According to PBEsol on HSE06 geometries, Mo at the Ti position (Mo(Ti)) in tetragonal TiSrO3 [No. 140] (charge +1, spin 1/2, about C1 symmetry, nucleus: Mo with 6 O at 1.86 to 2.02 Å, part of the defect and with the most spin) (remark: not checked against measurements; some of the distortion may be the host's own) has a molybdenum-95 NQCC of 1.85 MHz.